DFT results

When a neutral O vacancy in trigonal Mn2ZnO6 [P-31m, trigonal] (calculated in a cell of 27 atoms) is calculated with PBEsol+DMFT, the largest lasting moment of a d shell in the paramagnet is 2.750 μB and the largest instantaneous moment of a d shell is 3.013 μB. We ran PBEsol+DMFT on Pd substituting for Li (3-fold site) in Li2O [Pnma] (12.5% Pd) and found that its largest lasting moment of a d shell in the paramagnet is 0.821 μB and its largest instantaneous moment of a d shell is 0.971 μB. We ran PBEsol+DMFT on hexagonal Ru2CoCu [P-6m2, hexagonal] and found that its largest lasting moment of a d shell in the paramagnet is 0.485 μB, its largest instantaneous moment of a d shell is 1.612 μB and its mass enhancement of the quasiparticles is 1.475. When trigonal CV2 [P-3m1, trigonal] is calculated with PBEsol+DMFT, the largest lasting moment of a d shell in the paramagnet is 0.068 μB and the largest instantaneous moment of a d shell is 1.771 μB. We ran PBEsol+DMFT on the (10-10) surface of trigonal FeCo3Ni8 [P-31m, trigonal] (3.7-Å-thick slab) and found that its largest lasting moment of a d shell in the paramagnet is 2.580 μB and its largest instantaneous moment of a d shell is 2.756 μB. We ran PBEsol+DMFT on monoclinic Ti6C5 [C2/m, monoclinic] and found that its largest lasting moment of a d shell in the paramagnet is 0.063 μB, its largest instantaneous moment of a d shell is 1.508 μB and its mass enhancement of the quasiparticles is 1.083. When the (001) surface of tetragonal TiPtAu [P4/nmm, tetragonal] (8.5-Å-thick slab) is calculated with PBEsol+DMFT, the largest lasting moment of a d shell in the paramagnet is 0.219 μB, the largest instantaneous moment of a d shell is 1.587 μB and the mass enhancement of the quasiparticles is 1.157. When the (001) surface of monoclinic PdAgO2 [P2/m, monoclinic] (19.6-Å-thick slab) is calculated with PBEsol+DMFT, the largest lasting moment of a d shell in the paramagnet is 0.517 μB, the largest instantaneous moment of a d shell is 1.175 μB and the mass enhancement of the quasiparticles is 1.619. We ran PBEsol+DMFT on a neutral O vacancy (site 2 of 2) in monoclinic HCrO2 [Cc, monoclinic] (calculated in a cell of 32 atoms) and found that its largest lasting moment of a d shell in the paramagnet is 3.743 μB and its largest instantaneous moment of a d shell is 3.830 μB. When the (110) surface of Co2AgAl3 [P4/mmm] (4.0 Å film) is calculated with PBEsol+DMFT, the largest lasting moment of a d shell in the paramagnet is 0.484 μB, the largest instantaneous moment of a d shell is 1.404 μB and the mass enhancement of the quasiparticles is 1.761. When the (100) surface of tetragonal TiCoGe2 [P4/nmm, tetragonal] (3.7-Å-thick slab) is calculated with PBEsol+DMFT, the largest lasting moment of a d shell in the paramagnet is 0.123 μB, the largest instantaneous moment of a d shell is 1.619 μB and the mass enhancement of the quasiparticles is 1.224. When a neutral Au vacancy in cubic TaFe4Au [F-43m, cubic] (calculated in a cell of 24 atoms) is calculated with PBEsol+DMFT, the largest lasting moment of a d shell in the paramagnet is 1.469 μB and the largest instantaneous moment of a d shell is 2.216 μB. When monoclinic NiC2N2S2 [C2/m, monoclinic] is calculated with PBEsol+DMFT, the largest lasting moment of a d shell in the paramagnet is 1.748 μB and the largest instantaneous moment of a d shell is 1.833 μB. We ran PBEsol+DMFT on orthorhombic Ti4AlCNO [Imm2, orthorhombic] and found that its largest lasting moment of a d shell in the paramagnet is 0.073 μB, its largest instantaneous moment of a d shell is 1.545 μB and its mass enhancement of the quasiparticles is 1.177. When cubic NiAlSn [F-43m, cubic] is calculated with PBEsol+DMFT, the largest lasting moment of a d shell in the paramagnet is 0.022 μB and the largest instantaneous moment of a d shell is 0.938 μB. We ran PBEsol+DMFT on substitutional Lu on the Sc site in rhombohedral ScCrS3 [R-3, rhombohedral] (1 out of 6) and found that its largest lasting moment of a d shell in the paramagnet is 3.100 μB and its largest instantaneous moment of a d shell is 3.311 μB. When HfCo3Al2 [P-3m1] is calculated with PBEsol+DMFT, the largest lasting moment of a d shell in the paramagnet is 0.351 μB and the largest instantaneous moment of a d shell is 1.411 μB. We ran PBEsol+DMFT on neutral antisite Bi on the Mn sublattice in orthorhombic MnBiS2Cl [Pnma, orthorhombic] (calculated in a cell of 40 atoms) (remark: not the ground state) and found that its largest lasting moment of a d shell in the paramagnet is 4.819 μB and its largest instantaneous moment of a d shell is 4.838 μB. We ran PBEsol+DMFT on V substituting for Mn in MnCoNi2 [P4/mmm] (1 in 8) and found that its largest lasting moment of a d shell in the paramagnet is 3.364 μB and its largest instantaneous moment of a d shell is 3.566 μB. When tetragonal Fe7Ni [I4/mmm, tetragonal] is calculated with PBEsol+DMFT, the largest lasting moment of a d shell in the paramagnet is 1.841 μB and the largest instantaneous moment of a d shell is 2.377 μB. When substitutional Al on the Cu site in rhombohedral LaCuO3 (1 out of 8) is calculated with PBEsol+DMFT, the largest lasting moment of a d shell in the paramagnet is 0.368 μB and the largest instantaneous moment of a d shell is 0.982 μB. We ran PBEsol+DMFT on neutral interstitial C in epsilon-iron carbide (calculated in a cell of 24 atoms) and found that its largest lasting moment of a d shell in the paramagnet is 1.333 μB and its largest instantaneous moment of a d shell is 2.145 μB. We ran PBEsol+DMFT on Ba2Fe3CuGa10 [Cm] and found that its largest lasting moment of a d shell in the paramagnet is 0.941 μB, its largest instantaneous moment of a d shell is 1.916 μB and its mass enhancement of the quasiparticles is 1.742. We ran PBEsol+DMFT on tetragonal TiCo3 [I4/mmm, tetragonal] and found that its largest lasting moment of a d shell in the paramagnet is 0.431 μB, its largest instantaneous moment of a d shell is 1.621 μB and its mass enhancement of the quasiparticles is 1.701. When rhombohedral CaLa2RhO6 [R-3, rhombohedral] is calculated with PBEsol+DMFT, the largest lasting moment of a d shell in the paramagnet is 0.807 μB and the largest instantaneous moment of a d shell is 1.405 μB. When a freestanding sheet of monoclinic AgP2VS6 [P2/c, monoclinic] (thickness of 2 layers) is calculated with PBEsol+DMFT (remark: not the ground state), the largest lasting moment of a d shell in the paramagnet is 2.017 μB and the largest instantaneous moment of a d shell is 2.470 μB. We ran PBEsol+DMFT on rhombohedral Hf2RhAl3 [R-3m, rhombohedral] and found that its largest lasting moment of a d shell in the paramagnet is 0.050 μB and its largest instantaneous moment of a d shell is 1.183 μB. When substitutional Rh on the Co site in inverse Heusler Fe2CoSi (1 out of 8) is calculated with PBEsol+DMFT, the largest lasting moment of a d shell in the paramagnet is 2.451 μB and the largest instantaneous moment of a d shell is 2.684 μB. When hexagonal Ti3InN2 [P63/mmc, hexagonal] is calculated with PBEsol+DMFT, the largest lasting moment of a d shell in the paramagnet is 0.140 μB and the largest instantaneous moment of a d shell is 1.537 μB. When substitutional Li on the Mg site in trigonal MgLaNi2P2 [P-3m1, trigonal] (1 out of 4) is calculated with PBEsol+DMFT, the largest lasting moment of a d shell in the paramagnet is 0.061 μB and the largest instantaneous moment of a d shell is 0.961 μB. We ran PBEsol+DMFT on Cr substituting for Fe in FePd3 [P63/mmc] (1 in 6) and found that its largest lasting moment of a d shell in the paramagnet is 4.053 μB and its largest instantaneous moment of a d shell is 4.191 μB. We ran PBEsol+DMFT on substitutional Ca on the Sr site (site 1 of 2) in tetragonal Sr3Zr2RuO9 [P4/mmm, tetragonal] (1 out of 6) and found that its largest lasting moment of a d shell in the paramagnet is 1.515 μB and its largest instantaneous moment of a d shell is 1.966 μB.